First-principles data

r²SCAN+rVV10 run on Ruddlesden-Popper Sr2TiO4 with 1 Zr for Ti in 4 formula units, stress-free, space group P4/m (remark: not checked against measurements) finished: theoretical VBM–CBM gap = 2.43 eV
HSE06 on r²SCAN+rVV10 geometries run on polar orthorhombic ZrO2 with Si substituting for 6.25% of the cations, biaxially strained (-2%) (001) film, single Zr30Si2O64 SQS, coherent polarization reversal by exchange of the polar and nonpolar spacer layers finished: theoretical VBM–CBM gap (at the transition state) = 5.65 eV
HSE06 on r²SCAN+rVV10 geometries run on rocksalt Al0.67Sc0.33N co-doped with 8.33% Ca on the cation sublattice and 8.33% O on the anion sublattice, σ = 0, single SQS configuration, Al28Sc16Ca4N44O4 (remark: this method missed its lab check) finished: theoretical VBM–CBM gap (counting any defect levels) = 2.65 eV
r²SCAN+rVV10 run on a bilayer of WSSe (Se-W-S from the bottom) on MoSSe (S-Mo-Se from the bottom) in AbA BaB stacking, sites lettered from the bottom, anions in capitals, strained to a common lattice (remark: not checked against measurements) finished: theoretical VBM–CBM gap = 1.38 eV
r²SCAN+rVV10 run on (Ta, N)-codoped ZrO2 in the antipolar Pbca structure (3.12% cation and 1.56% anion substitution, respectively), σ = 0, single SQS configuration, Zr31TaO63N (remark: not checked against measurements) finished: theoretical VBM–CBM gap (counting any defect levels) = 3.98 eV
HSE06 on r²SCAN+rVV10 geometries run on Pca2₁ HfO2 with 3.12% Ba on cation sites, compensated by vacancies on 1.56% of O sites, (111) film, -2% biaxial strain, one Hf31BaO63 SQS (remark: not checked against measurements) finished: theoretical VBM–CBM gap (counting any defect levels) = 5.53 eV
r²SCAN run on polar o-Hf0.5Zr0.5O2 co-doped on the cation sublattice with In (12.5%) and Ta (12.5%), σ = 0, single SQS configuration, Hf12Zr12In4Ta4O64 (remark: not checked against measurements) finished: theoretical VBM–CBM gap (counting any defect levels) = 4.11 eV
HSE06 on r²SCAN+rVV10 geometries run on polar orthorhombic HfO2 with Ce substituting for 6.25% of the cations, (111) film biaxially strained by +2%, one Hf30Ce2O64 SQS, P reversal in 32 f.u., lowest path found, path unconstrained (remark: the saddle is unconfirmed) finished: theoretical VBM–CBM gap (at the transition state) = 3.99 eV